Simulation summary

crystal & space group & system & theory & remark & result \\
\hline
h-boron nitride & No. 194 & point defect Ru(i) & DD-RSH-CAM & a lower state may be missing; this method missed its lab check & maximum stable charge state, q_max 2 e; lower end of the stable charge-state range -2 e \\
gas-phase reaction P(NHtBu)3 → P(NH2)(NHtBu)2 + Me2C=CH2 & - & - & r2SCAN-D4//PBE0-D3(BJ) & not checked against measurements & reaction enthalpy ΔHr at T = 298 K 62.9 kJ mol⁻¹ \\
amorphous InGaZnO4 & - & Zn atom (bonded to 4 O; 3.93 Å from the defect) at interstitial H (charge -1; as H on metal; nearest metals Ga at 1.6 Å, Zn at 2.9 Å, Ga at 3.2 Å, In at 3.2 Å and Ga at 3.3 Å) & LAK on r2SCAN geometries & such values missed their lab check; a learned potential made the glass; usually not the lowest form at this charge & QCC C_Q for Zn-67 16.3 MHz \\
organosilicate glass (SiCOH) with one methyl group to three Si (modelled as Si30C10O55H30) & - & one CO2 molecule & PBE0-D3(BJ) on r2SCAN+rVV10 geometries & not checked against measurements; the glass is a bond-switching model & incorporation energy at the lowest-energy site (relative to the isolated gas species, negative if bound, median of 5 supercells) -0.36 eV \\